Calculated properties

Calculations on trigonal GaIn₂P₂Sb (P3m1, No. 156) (+4.5% shear deformation between [0001] and [112̄0]) with PET-MAD-S 1.6+D3(BJ) (machine-learned potential) yield an energy relative to the unstrained cell of 3.886 meV/atom and a shear stress of 1.082 GPa.
Calculations on tetragonal Mg₄SSeTe₂ (P4̄2m, No. 111) (under biaxial strain of +1% in the (001) plane, other dimensions fixed) with SCAN yield an energy relative to the unstrained cell of 1.560 meV/atom and a mean in-plane stress, positive in tension of 0.945 GPa.
Calculations on tetragonal CaNa₂OF₂ (P4/mmm, No. 123) (+0.5% uniaxial deformation along [001]) with revPBE+D3(BJ) yield an energy relative to the unstrained cell of 0.186 meV/atom and a uniaxial stress, positive in tension of 0.687 GPa.
Calculations on an atomically thin sheet of Pt₃SnS₂Se₆ (uniaxially strained by -1.6% along a shortest lattice vector) with DFT (PBE) yield an energy relative to the unstrained cell of 2.383 meV/atom and a uniaxial stress, positive in tension of -1.173 N/m.
With DFT (PBEsol), we obtain for orthorhombic In₇NP₆ (Imm2, No. 44) (+1.2% shear deformation between [010] and [001]) an energy relative to the unstrained cell of 0.474 meV/atom and a shear stress of 0.534 GPa.
With r2SCAN meta-GGA, we obtain for cubic InAl₃As₄ (P4̄3m, No. 215) (+1% uniaxial deformation along [110]) an energy relative to the unstrained cell of 0.791 meV/atom and a uniaxial stress, positive in tension of 1.048 GPa.
Calculations on cubic SnTiMg₄O₈ (F4̄3m, No. 216) (+3% shear deformation between [110] and [001]) with DFT (PBEsol) yield an energy relative to the unstrained cell of 2.864 meV/atom and a shear stress of 2.811 GPa.
Calculations on tetragonal BiLiS₂ (P4/mmm, No. 123) (+0.75% (001) biaxial strain) with DFT (PBEsol) yield an energy relative to the unstrained cell of 1.191 meV/atom and a mean in-plane stress, positive in tension of 1.176 GPa.
Calculations on tetragonal Hf₂SrBaO₆ (P4/mmm, No. 123) (under biaxial strain of +2% in the (001) plane, other dimensions fixed) with PET-OMat-S+D3(BJ) (machine-learned potential) yield an energy relative to the unstrained cell of 13.99 meV/atom and a mean in-plane stress, positive in tension of 7.423 GPa.
Calculations on trigonal CdHgSe₂ (P3m1, No. 156) (+4.5% shear deformation between [11̄00] and [0001]) with PET-OMAD-S+D3(BJ) (machine-learned potential) yield an energy relative to the unstrained cell of 1.843 meV/atom and a shear stress of 0.490 GPa.
With MACE-MPA-0 (machine-learned potential), we obtain for rock salt germanium(II) selenide (+3% (001) biaxial strain) an energy relative to the unstrained cell of 19.75 meV/atom and a mean in-plane stress, positive in tension of 4.285 GPa.
Calculations on monoclinic Sc₂GeSiO₇ (Cm, No. 8) (-3% (001) biaxial strain) with rigid-ion Morse (force field) yield an energy relative to the unstrained cell of 15.24 meV/atom and a mean in-plane stress, positive in tension of -6.966 GPa.
Calculations on tetragonal lead zirconate titanate 50/50 (Pb₂ZrTiO₆) (I4mm, No. 107) (+1% (100) biaxial strain) with DFT (PBEsol) yield an energy relative to the unstrained cell of 1.517 meV/atom and a mean in-plane stress, positive in tension of 2.072 GPa.
With MACE-MPA-0 (machine-learned potential), we obtain for PtNiSi2 (Pmc21) (+2% uniaxial strain along [010], other dimensions held) an energy relative to the unstrained cell of 3.848 meV/atom and a uniaxial stress, positive in tension of 4.358 GPa.
Calculations on LuScSi2O7 (C2) (+3.6% shear strain between [010] and [001]) with MACE-MPA-0 (machine-learned potential) yield an energy relative to the unstrained cell of 3.887 meV/atom and a shear stress of 2.819 GPa.
With PET-OMAD-S (machine-learned potential), we obtain for CuPt-type GaInAs₂ (under biaxial strain of +1% in the (0001) plane, other dimensions fixed) an energy relative to the unstrained cell of 2.109 meV/atom and a mean in-plane stress, positive in tension of 1.312 GPa.
With LAK, we obtain for orthorhombic Zn₅S₃SeTe (Imm2, No. 44) (-1.5% (001) biaxial strain) an energy relative to the unstrained cell of 2.773 meV/atom and a mean in-plane stress, positive in tension of -1.387 GPa.
Calculations on monoclinic hafnium titanate (HfTiO₄) (Cm, No. 8) (+2% strain along the [010] axis, no transverse cell relaxation) with DFT (PBE) yield an energy relative to the unstrained cell of 3.957 meV/atom and a uniaxial stress, positive in tension of 4.588 GPa.
Calculations on rhombohedral PbCaF₄ (R3̄m, No. 166) (-1% (0001) biaxial strain) with PET-MAD-S 1.6 (machine-learned potential) yield an energy relative to the unstrained cell of 1.098 meV/atom and a mean in-plane stress, positive in tension of -1.145 GPa.
With SevenNet-0+D3(BJ) (machine-learned potential), we obtain for orthorhombic NbTaO₅ (Pmm2, No. 25) (+0.5% uniaxial deformation along [001]) (remark: doubtful) an energy relative to the unstrained cell of 0.277 meV/atom and a uniaxial stress, positive in tension of 1.404 GPa.
With DFT (PBEsol), we obtain for trigonal AlGa₇N₈ (P3m1, No. 156) (+2% (0001) biaxial strain) an energy relative to the unstrained cell of 11.46 meV/atom and a mean in-plane stress, positive in tension of 8.031 GPa.
Calculations on rhombohedral CdHgC₂O₆ (R3̄, No. 148) (under biaxial strain of +4.5% in the (0001) plane, other dimensions fixed) with PET-OMat-S+D3(BJ) (machine-learned potential) yield an energy relative to the unstrained cell of 35.21 meV/atom and a mean in-plane stress, positive in tension of 9.161 GPa.
With DFT (PBEsol), we obtain for cubic stannous telluride (under biaxial strain of +3% in the (001) plane, other dimensions fixed) an energy relative to the unstrained cell of 21.82 meV/atom and a mean in-plane stress, positive in tension of 3.454 GPa.
Calculations on trigonal TiHf₂Se₄Te₂ (P3m1, No. 156) (+2.4% (0001) biaxial strain) with rev-vdW-DF2 yield an energy relative to the unstrained cell of 9.939 meV/atom and a mean in-plane stress, positive in tension of 2.553 GPa.